Calculated properties

| compound | space group | system | theory | remark | result | experimental value |
|---|---|---|---|---|---|---|
| NiCo(112̄0) surface | #166 | film thickness 6.1 Å | GGA-PBEsol | - | E_vac − EF 4.59 eV | - |
| zinc-blende CdTe(110) surface | #216 | film thickness 13.8 Å | GGA-PBE | - | electron affinity (EA) 3.91 eV | CdTe (cubic, F-43m): electron affinity 4.28 eV |
| tetragonal double perovskite GaSr₂SbO₆ | - | - | GGA-PBEsol | - | ΔHf -2.31 eV/atom | - |
| BaPtSi3 | I4mm | Sr substituting for Ba, 1 in 5 | PET-OMAD-S (machine-learned potential) | - | ΔE_sub -0.17 eV | - |
| SnCdCu₂ | #187 | - | GGA-PBE | - | mean atomic volume 19.1 Å³ per atom | - |
| ZnSe | #129 | freestanding sheet, 4-layer | PBE+D3(BJ) | - | ionization potential (IP) 5.66 eV | ZnSe (F-43m): ionisation energy 6.7 eV (approximate) |
| SiO2 | Pna21 | (100) surface, 5.1 Å film | PBE+D3(BJ) | doubtful: it includes the strain energy of another functional's geometry | surface formation energy 0.81 J/m² | SiO2 (phase not stated): mean surface energy 0.287 J/m² |
| CdBe₃S₂Te₂ | #160 | neutral cadmium vacancy (VCd), 32-atom host supercell, chemical potentials taken from the elemental phases | MACE-MPA-0 (machine-learned potential) | - | formation energy E_f 1.31 eV | - |
| Al₆P₄SbAs(010) surface | #8 | film thickness 11.9 Å | GGA-PBEsol | - | surface formation energy 0.98 J/m² | - |
| Li₇NaO₄ | #215 | - | GGA-PBEsol | - | mean atomic volume 8.9 Å³ per atom | - |
| CoRhFe₂ | #225 | - | MACE-MPA-0 (machine-learned potential) | - | mean atomic volume 12.7 Å³ per atom | - |
| Al2AsP | P-4m2 | neutral Al-on-As antisite, 32-atom cell, from the pure elements | GGA-PBEsol | doubtful: it includes the strain energy of another functional's geometry | formation energy E_f 3.77 eV | - |